Simulation summary

Q: What does PET-OMat-S (machine-learned potential) give for monoclinic ZnHgCd2Te4 [Pm]?
A: The cell volume per atom is 34.7 Å3/atom.

Q: What does PET-OMAD-S (machine-learned potential) give for orthorhombic SnGaZn4Sr2Ge2 [Amm2]?
A: The cell volume per atom is 20.7 Å3/atom.

Task: estimate the DFT-r2SCAN result for trigonal Al2Pt2LaSc [P-3m1] (at a pressure of 8 GPa) (remark: without LO-TO splitting).
Answer: highest phonon wavenumber at q = 0 (without LO–TO splitting) 357 cm-1

Q: What does PET-OMat-S (machine-learned potential) give for trigonal ordered MgS0.25Te0.75 [P3m1]?
A: The E_form is -0.97 eV per atom.

Task: estimate the PBEsol+DMFT result for A15 V3Au [Pm-3n].
Answer: maximum long-time d-shell magnetic moment in the paramagnetic phase 0.531 μB, max. d-shell μ_inst 1.991 μB and quasiparticle mass enhancement 1.517

Task: estimate the rVV10 result for rhombohedral Sc2GeO4 [R-3m].
Answer: N(E) within ~0.2 eV of E_F 0.336 states/eV per atom

Task: estimate the optB88-vdW result for rhombohedral TlLi2AsI6 [R-3] (uniaxially strained by +1% along [0001]).
Answer: strain energy 0.132 meV atom⁻¹ and applied uniaxial stress (σ > 0 for tension) 0.110 GPa

Q: What does PET-OMAD-S (machine-learned potential) give for Sr2AsI [R-3m]?
A: The lowest optical-branch frequency at the BZ center (negative for an imaginary mode) is 55.35 cm-1.